Task: estimate the HSEsol result for PtSb2Se5 [R-3m, rhombohedral].
Answer: energy of formation -0.31 eV/atom

Q: What does r2SCAN give for MgGa2HfN4 [R-3m, rhombohedral]?
A: The energy of formation is -1.02 eV/atom.

Task: estimate the r2SCAN result for BONH2 [Pna2_1, orthorhombic].
Answer: energy of formation -1.23 eV/atom

Task: estimate the r2SCAN+U result for KNi2CoO6 [Cmcm, orthorhombic].
Answer: energy of formation -1.16 eV/atom

Task: estimate the r2SCAN result for Hf4CuAl4C7 [R-3m, rhombohedral].
Answer: energy of formation -0.60 eV/atom

Task: estimate the r2SCAN result for Y3SiC [Pm-3m, cubic].
Answer: energy of formation -0.58 eV/atom

Q: What does r2SCAN give for Si4BC4P [R3m]?
A: The energy of formation is -0.27 eV/atom.

Task: estimate the r2SCAN+rVV10 result for PtPaSe [P4/nmm].
Answer: energy of formation -1.35 eV/atom

Task: estimate the r2SCAN+rVV10 result for Ho3AsSeS [P3m1, trigonal].
Answer: energy of formation -2.09 eV/atom

Experiment gives SiP (Cmc21) a formation enthalpy of -15 kcal/mol.
Task: estimate the r2SCAN result for SiP [P4_2/m, tetragonal].
Answer: energy of formation -0.12 eV/atom

Task: estimate the r2SCAN result for Mg2Ge3O8 [P63mc].
Answer: energy of formation -2.17 eV/atom

Q: What does r2SCAN give for Cu2Si [Fm-3m, cubic]?
A: The energy of formation is 0.07 eV/atom.